Q: What does HSEsol give for Zn24Be7PtTe32 in C2?
A: The formation energy is -0.52 eV atom⁻¹.

Task: estimate the r2SCAN result for the (103) surface plane of In12Mg2PSn10Te23 in Imm2, no. 44 (remark: on the MgIn7Sn4PTe11 side of (103), with the saddle 0.37 eV below the gas).
Answer: energy barrier for dissociating gaseous H2O on the surface (r²SCAN) 0.00 eV

Q: What does r2SCAN give for zinc-blende AsGa?
A: The crystallographic density Dx is 5.28 g cm⁻³, the formation energy ΔEcp relative to the most competing phases is -454 meV/atom and the cohesive energy Ec is 3.31 eV atom⁻¹.
As measured, it has a density of 5318 kg/m³ (sphalerite) and a cohesive energy of 3.26 eV per atom (bulk 3D crystal).

Q: What does the study of a defect (r2SCAN, against HSE06's band edges) give for Se vacancy in Na3Y4AgSe6S2 in R-3m?
A: The E_form (mid-gap Fermi level, growth conditions favoring the defect) is 3.02 eV.